{"compound": "ordered Cs0.5Rb0.5TlBr0.5Cl2.5", "space_group": "#44", "method": "HSE06 hybrid DFT", "remark": "doubtful: it includes the strain energy of another functional's geometry", "formation energy referenced to the I4mm phases of Cs2Tl2BrCl5 and Rb2Tl2BrCl5 [meV/atom]": -0.066}